First-principles data

NbIr [Pmma], (001) surface, 9.6 Å film by r2SCAN (remark: doubtful) => surface energy per unit area 2.32 J m⁻²
InAl4P5 (indium aluminum phosphide) [#82], (100) facet, 4.4 Å film by r2SCAN => surface energy per unit area 1.25 J m⁻²
LiAuC2 [P-6m2], (11-20) surface, 5.6 Å film by r2SCAN+rVV10+SOC (remark: doubtful: it includes the strain energy of another functional's geometry) => surface energy per unit area 0.43 J m⁻²
La2RhAs2 (lanthanum rhodium arsenide) [#194], (11-20) facet, 8.5 Å film by HSE12 (remark: doubtful: it includes the strain energy of another functional's geometry) => surface energy per unit area 1.18 J m⁻²